DFT results

## Hf2N2O (space group C2/m), (100) surface plane, slab thickness = 4.4 Å
DFT (r2SCAN) results
CBM depth below vacuum: 3.12 eV

## CePtSi (space group I41md), (100) surface, 8.1 Å film
DFT (PBEsol) results
work function φ: 3.65 eV

## Sr2Au2Sb (space group Immm), (010) surface, 9.9 Å film
r2SCAN+SOC results
work function φ: 3.62 eV

## Zn2SnSiP4 (space group I-4), As atom occupying a P lattice site (As_{P}), 1 in every 16 substituted
PET-MAD-S 1.6 (machine-learned potential) results
energy of substitution: 0.18 eV

## ordered Ba0.5Sr0.5O (space group P-6m2), (11-20) surface plane, slab thickness = 5.5 Å
DFT (PBEsol) results
theoretical band gap: 0.91 eV

## CdHgZn2Te4 (space group Pmm2)
DD-RSH-CAM results
theoretical widest band gap in the vicinity of the Fermi level: 1.520 eV
theoretical gap between the highest occupied and lowest unoccupied levels: 1.520 eV

## YGeS (space group P4/nmm), (101) surface, 17.2 Å film
hybrid DFT (HSE06) results
theoretical band gap: 0.00 eV

## Na2CdSnCl6 (space group R3), neutral interstitial Cl (Cl_{i}), calculated in a cell of 40 atoms
DFT (r2SCAN) results
largest displacement magnitude among host-lattice atoms: 0.475 angstrom

## Ta4Mo3 (space group R-3m)
EAM (force field) results
remark: without LO-TO splitting
top zone-centre optical mode: 220 cm⁻¹

## NbPtPd4 (space group Cmmm), (100) surface plane, slab thickness = 7.8 Å
DFT (PBEsol) results
surface energy σ: 2.21 J/m2

## Sr4Sn4O11 (space group Pm)
MACE-MPA-0 (machine-learned potential) results
ΔE_f: -2.28 eV/atom

## ordered Hf0.75Ti0.25C (space group Cmce)
DFT (r2SCAN) results
average distance from Hf to its 6 nearest neighbors: 2.336 angstrom